## GaCuY2(110) surface (space group P4/mmm), film thickness 7.3 Å
DFT (LDA) results
remark: doubtful: it includes the strain energy of another functional's geometry
surface energy per unit area: 1.2 J m⁻²